Y2MnS4 [Cmc21], neutral Y vacancy (7-fold site), 28-atom cell / r²SCAN (remark: not the ground state) / average nearest-neighbor outward relaxation at the defect site 0.174 Å / largest displacement of a host atom 0.394 Å
Sc2CrH6(1 1 1) surface [#225], t_film = 3.7 Å / HSE / vertical distance between the film's topmost and bottommost nuclei 1.994 Å / closest atom–atom distance 1.709 Å